DFT results

1. indium zinc oxide (amorphous, 1 In per 5 Zn), Zn atom (bonded to 4 O at 1.95 to 2.03 Å) (the higher in coupling of 2 such), defect-free, quenched sample 4: r²SCAN (remark: such values missed their lab check; a learned potential made the glass) ⁶⁷Zn quadrupolar coupling constant C_Q 14.1 MHz, electric-field-gradient (EFG) asymmetry η 0.33
2. gallium zinc oxide (amorphous, 2 Ga per 1 Zn), Zn atom (bonded to 4 O; 3.17 Å from the defect) at an O vacancy with two H 3.4 and 5.8 Å away (charge +2; as one H on metal and a hydroxyl; the missing O was bonded to 2 Ga and 1 Zn; the metals nearest to the vacant site are Ga at 1.7 Å, Ga at 2.0 Å, Zn at 2.2 Å, Ga at 3.3 Å and Zn at 3.4 Å): HSE06 on r2SCAN geometries (remark: such values missed their lab check; a learned potential made the glass; includes a lasting rearrangement of the glass; the sign means little, as η is near 1) ⁶⁷Zn quadrupolar coupling constant C_Q -31.2 MHz
3. indium zinc oxide (amorphous, 1 In per 2 Zn), Zn atom (bonded to 5 O at 1.93 to 2.31 Å), defect-free, quenched sample 4: r²SCAN (remark: such values missed their lab check; a learned potential made the glass) ⁶⁷Zn quadrupolar coupling constant C_Q -16.8 MHz, electric-field-gradient (EFG) asymmetry η 0.15
4. amorphous phase of In-Ga-Zn-O with 1:3:6 cation stoichiometry, Zn atom (bonded to 4 O; 3.91 Å from the defect) at interstitial H (charge -1; as H on metal; nearest metals Zn at 1.7 Å, Zn at 1.8 Å, Zn at 1.9 Å, Zn at 2.4 Å and Ga at 3.1 Å): r²SCAN (remark: such values missed their lab check; a learned potential made the glass; usually not the lowest form at this charge; includes a lasting rearrangement of the glass) ⁶⁷Zn quadrupolar coupling constant C_Q -17.2 MHz, electric-field-gradient (EFG) asymmetry η 0.78
5. amorphous Ga-Zn oxide (Ga:Zn = 1:1), Zn atom (bonded to 4 O; 2.85 Å from the defect) at an O vacancy holding one H (charge +1; as H on metal; the missing O was bonded to 1 Ga and 2 Zn; nearest metals Zn at 2.0 Å, Ga at 2.1 Å, Zn at 2.3 Å, Ga at 2.9 Å and Ga at 3.2 Å): HSE06 on r2SCAN geometries (remark: such values missed their lab check; a learned potential made the glass) ⁶⁷Zn quadrupolar coupling constant C_Q 20.5 MHz
6. amorphous phase of In-Ga-Zn-O with 1:1:4 cation stoichiometry, Zn atom (bonded to 4 O; 4.00 Å from the defect) at interstitial H (charge -1; as H on metal; nearest metals Zn at 1.6 Å, Zn at 1.7 Å, In at 2.9 Å, In at 2.9 Å and Zn at 3.0 Å): HSE06 on r2SCAN geometries (remark: such values missed their lab check; a learned potential made the glass; usually not the lowest form at this charge) ⁶⁷Zn quadrupolar coupling constant C_Q 43.9 MHz
7. gallium zinc oxide (amorphous, 1 Ga per 5 Zn), Zn atom (bonded to 4 O; 3.47 Å from the defect) at an O vacancy holding two H (charge 0; as two H on metals; the missing O was bonded to 1 Ga and 3 Zn; nearest metals Ga at 1.6 Å, Zn at 2.1 Å, Zn at 2.2 Å, Zn at 3.0 Å and Zn at 3.5 Å): r²SCAN (remark: such values missed their lab check; a learned potential made the glass; includes a lasting rearrangement of the glass; the sign means little, as η is near 1) ⁶⁷Zn quadrupolar coupling constant C_Q -9.3 MHz, electric-field-gradient (EFG) asymmetry η 1
8. gallium zinc oxide (amorphous, 1 Ga per 2 Zn), Zn atom (bonded to 4 O; 2.41 Å from the defect) at an O vacancy holding one H (charge +1; as H on metal; the missing O was bonded to 1 Ga and 3 Zn; nearest metals Zn at 1.8 Å, Zn at 1.9 Å, Zn at 2.8 Å, Ga at 3.0 Å and Zn at 3.2 Å): r²SCAN (remark: such values missed their lab check; a learned potential made the glass; includes a lasting rearrangement of the glass) ⁶⁷Zn quadrupolar coupling constant C_Q 42.7 MHz, electric-field-gradient (EFG) asymmetry η 0.27
9. amorphous In-Ga-Zn oxide (In:Ga:Zn = 2:3:1), Zn atom (bonded to 4 O at 1.90 to 2.14 Å), defect-free, quenched sample 5: r²SCAN (remark: such values missed their lab check; a learned potential made the glass) ⁶⁷Zn quadrupolar coupling constant C_Q -32.5 MHz, electric-field-gradient (EFG) asymmetry η 0.24
10. amorphous In-Zn oxide (In:Zn = 1:1), Zn atom (bonded to 4 O; 3.91 Å from the defect) at interstitial H (charge -1; as H on metal; nearest metals Zn at 1.6 Å, In at 2.0 Å, In at 2.7 Å, Zn at 2.7 Å and Zn at 2.8 Å): LAK on r2SCAN geometries (remark: such values missed their lab check; a learned potential made the glass; usually not the lowest form at this charge; includes a lasting rearrangement of the glass) ⁶⁷Zn quadrupolar coupling constant C_Q -22.0 MHz
11. amorphous phase of In-Ga-Zn-O with 5:1:3 cation stoichiometry, Zn atom (bonded to 5 O; 3.18 Å from the defect) at interstitial H (charge -1; as H on metal; nearest metals In at 1.8 Å, In at 1.9 Å, Zn at 2.8 Å, Ga at 2.9 Å and Zn at 3.2 Å): LAK on r2SCAN geometries (remark: such values missed their lab check; a learned potential made the glass; usually not the lowest form at this charge) ⁶⁷Zn quadrupolar coupling constant C_Q -16.4 MHz
12. amorphous phase of In-Ga-Zn-O with 2:1:3 cation stoichiometry, Zn atom (bonded to 4 O; 3.82 Å from the defect) at an O vacancy holding one H (charge +1; as H on metal; the missing O was bonded to 3 In; nearest metals In at 2.1 Å, In at 2.2 Å, In at 2.6 Å, Ga at 2.7 Å and Ga at 3.2 Å): HSE06 on r2SCAN geometries (remark: such values missed their lab check; a learned potential made the glass) ⁶⁷Zn quadrupolar coupling constant C_Q -17.6 MHz
13. gallium zinc oxide (amorphous, 5 Ga per 1 Zn), Zn atom (neighbours O at 1.92, 2.00, 2.04 and 2.12 Å; nearest metal Ga at 3.08 Å; 2.84 Å from the defect) at interstitial H (charge +1; as a hydroxyl; nearest metals Ga at 2.3 Å, Zn at 2.4 Å, Zn at 2.8 Å, Ga at 3.0 Å and Ga at 3.3 Å): LAK on r2SCAN geometries (remark: such values missed their lab check; a learned potential made the glass) ⁶⁷Zn quadrupolar coupling constant C_Q -25.9 MHz, electric-field-gradient (EFG) asymmetry η 0.76
14. amorphous phase of In-Ga-Zn-O with 3:2:1 cation stoichiometry, Zn atom (bonded to 4 O at 1.88 to 2.01 Å), defect-free, quenched sample 3: HSE06 on r2SCAN geometries (remark: such values missed their lab check; a learned potential made the glass) ⁶⁷Zn quadrupolar coupling constant C_Q -24.4 MHz
15. indium zinc oxide (amorphous, 1 In per 3 Zn), Zn atom (bonded to 3 O; 3.94 Å from the defect) at an O vacancy holding one H (charge +1; as H on metal; the missing O was bonded to 1 In and 3 Zn; nearest metals Zn at 1.8 Å, In at 2.1 Å, Zn at 2.5 Å, Zn at 2.6 Å and Zn at 2.9 Å): HSE06 on r2SCAN geometries (remark: such values missed their lab check; a learned potential made the glass) ⁶⁷Zn quadrupolar coupling constant C_Q 48.7 MHz
16. indium zinc oxide (amorphous, 2 In per 1 Zn), Zn atom (bonded to 4 O; 3.60 Å from the defect) at an O vacancy with one H 3.7 Å away (charge -1; as H on metal; the missing O was bonded to 1 In and 2 Zn; the metals nearest to the vacant site are Zn at 1.7 Å, In at 1.8 Å, Zn at 1.8 Å, Zn at 3.0 Å and In at 3.4 Å): r²SCAN (remark: such values missed their lab check; a learned potential made the glass; it may ionize in a larger cell; metals trap two of the electrons, and in HSE06 such forms are almost never as stable as charge +1) ⁶⁷Zn quadrupolar coupling constant C_Q -28.8 MHz, electric-field-gradient (EFG) asymmetry η 0.13
17. amorphous phase of In-Ga-Zn-O with 1:1:2 cation stoichiometry, Zn atom (with a share of the trapped electrons; neighbours O at 1.94, 2.05 and 2.23 Å; nearest metal In at 2.68 Å; 1.95 Å from the defect) at an O vacancy with one H 4.8 Å away (charge -1; as H on metal; the missing O was bonded to 1 In and 2 Zn; the metals nearest to the vacant site are In at 1.4 Å, Zn at 2.0 Å, Zn at 2.5 Å, Zn at 3.1 Å and Zn at 3.3 Å): LAK on r2SCAN geometries (remark: such values missed their lab check; a learned potential made the glass; metals trap two of the electrons, and in HSE06 such forms are almost never as stable as charge +1) ⁶⁷Zn quadrupolar coupling constant C_Q 27.5 MHz, electric-field-gradient (EFG) asymmetry η 0.73
18. amorphous phase of In-Ga-Zn-O with 1:4:1 cation stoichiometry, Zn atom (bonded to 4 O; to 5 O without the defect; 1.81 Å from the defect) at an O vacancy (charge 0; the missing O was bonded to 1 In, 1 Ga and 2 Zn; nearest metals Zn at 1.7 Å, In at 1.7 Å, Zn at 1.8 Å, Ga at 2.4 Å and Ga at 3.6 Å): r²SCAN (remark: such values missed their lab check; a learned potential made the glass; the sign means little, as η is near 1) ⁶⁷Zn quadrupolar coupling constant C_Q -17.1 MHz, electric-field-gradient (EFG) asymmetry η 0.99
19. InGaZnO₄ (amorphous, quench rate = 3 K/ps), Zn atom (bonded to 5 O at 1.95 to 2.17 Å), defect-free, quenched sample 6: HSE06 on r2SCAN geometries (remark: such values missed their lab check; a learned potential made the glass; the sign means little, as η is near 1) ⁶⁷Zn quadrupolar coupling constant C_Q -18.2 MHz
20. amorphous phase of In-Ga-Zn-O with 10:1:1 cation stoichiometry, Zn atom (bonded to 4 O; to 5 O without the defect; 2.93 Å from the defect) at an O vacancy (charge +2; the missing O was bonded to 2 In and 1 Ga; nearest metals Ga at 1.3 Å, In at 2.4 Å, In at 2.5 Å, Zn at 2.9 Å and In at 3.3 Å): LAK on r2SCAN geometries (remark: such values missed their lab check; a learned potential made the glass; includes a lasting rearrangement of the glass) ⁶⁷Zn quadrupolar coupling constant C_Q 15.6 MHz